First-principles data

Pb6S5 (C2/m), +2% biaxial strain in the (001) plane, other dimensions held by r2SCAN -> mean distance to the nearest neighbour 2.981 Å, shortest distance from S to its first shell of neighbours 2.975 Å, longest distance from S to its first shell of neighbours 3.026 Å
orthorhombic ZrVC (Cmmm), keeping the TiVC lattice by r2SCAN -> mean distance to the nearest neighbour 2.031 Å, mean distance from the Zr site to its 3 nearest neighbours 2.108 Å
cubic TaPtAl (F-43m), -3.6% [110] uniaxial strain, lateral dimensions fixed by r2SCAN -> mean distance to the nearest neighbour 2.564 Å, shortest distance from Ta to its first shell of neighbours 2.567 Å, longest distance from Ta to its first shell of neighbours 2.598 Å
trigonal Cu2Ga3 (P-3m1), keeping the Cu2Al3 lattice by r2SCAN -> mean distance to the nearest neighbour 2.453 Å, mean distance from the Ga site to its first shell of neighbours 2.670 Å
triclinic MgSc2SeSTe2 (P1), keeping the MgIn2SeSTe2 lattice by r2SCAN -> mean distance to the nearest neighbour 2.558 Å, mean distance from the Sc site to its 4 nearest neighbours 2.640 Å
tetragonal SrAgGaN (P4/nmm), keeping the SrCuGaN lattice by r2SCAN -> mean distance to the nearest neighbour 2.156 Å, mean distance from the Ag site to its 8 nearest neighbours 2.639 Å
La2Hf2O7 (C2/m), on the lattice of La2Ti2O7 by r2SCAN -> mean distance to the nearest neighbour 2.004 Å, mean distance from the Hf site to its 4 nearest neighbours 1.944 Å
orthorhombic Ca2Mg2AsS2Cl (Imm2), keeping the Ca2Mg2AsSe2Cl lattice by r2SCAN -> mean distance to the nearest neighbour 2.719 Å, mean distance from the S site to its 6 nearest neighbours 2.876 Å
4H-SiC (P63mc), +4.5% shear strain between [0001] and [1-100] by HSE06 -> mean distance to the nearest neighbour 1.870 Å, shortest distance from C to its first shell of neighbours 1.868 Å, longest distance from C to its first shell of neighbours 1.901 Å
rhombohedral SrSn2N2 (R-3m), keeping the CaSn2N2 lattice by r2SCAN+D3(BJ) -> mean distance to the nearest neighbour 2.345 Å, mean distance from the Sr site to its 6 nearest neighbours 2.574 Å
2H-WSe2, shear strain of +2.4% between the [11-20] and [1-100] directions by HSE06+D3 -> mean distance to the nearest neighbour 2.505 Å, shortest distance from Se to its first shell of neighbours 2.505 Å, longest distance from Se to its first shell of neighbours 2.523 Å
2H-AgAlO2, +2.25% [1-100] uniaxial strain, lateral dimensions fixed by r2SCAN -> mean distance to the nearest neighbour 1.969 Å, shortest distance from Al to its first shell of neighbours 1.921 Å, longest distance from Al to its first shell of neighbours 1.949 Å